Simulation summary

Within HSE06 ΔSCF on r2SCAN+rVV10 geometries, an O atom (in C5HF6O2; bonded to C) of reacted hexafluoroacetylacetone (enol) (split into C5HF6O2 (on Si) and H (on O)) on dried amorphous SiO2 surface with strained, exposed Si and a free OH density of 1.4 nm⁻² (adsorbate coverage of 0.69 per nm²) (remark: its lab check passed, but had no case like this; one small patch, and a learned potential made the glass; the surface is metastable, as it has a lower form; other products may be lower) is found to have an O 1s core ionization energy (relative to the vacuum level of the surface with no adsorbate, calibrated using one experimental peak) of 537.92 eV and an O 1s core-level shift with respect to the substrate line of -0.24 eV.